{"formula": "HCOOH* on Ru(10-15) bearing 2.4 pre-adsorbed N,N′-dimethylacetamidinate (Me-amd) ligands per nm²", "case": "1.69 nm² cell, Me-amd: N,N'-dimethylacetamidinate", "xc": "rev-vdW-DF2", "shortest interfacial O–Ru bond, adsorbate O to surface Ru [Å]": 2.17, "largest O-C bond length inside the adsorbate [Å]": 1.31, "C-H bond length of the adsorbed species [Å]": 1.10, "O-H bond length of the adsorbed species [Å]": 1.03}